Simulation summary

[r2SCAN] Ag2S4SnY (P2/m): DOS at E_F with SOC = 0.16 per eV per atom